DFT results

With r²SCAN, we obtain for AlZn2LiO4 (I-42m) a lattice constant a of 4.483 Å and a lattice constant c of 8.678 Å.